Computed values

1. SrCaHf3O8 [Cm]: GGA-PBEsol formation enthalpy -3.40 eV/atom
2. Sr2RuCuSi2 [P-4m2]: PET-MAD-S 1.6 (machine-learned potential) atomic volume 23.7 Å³/atom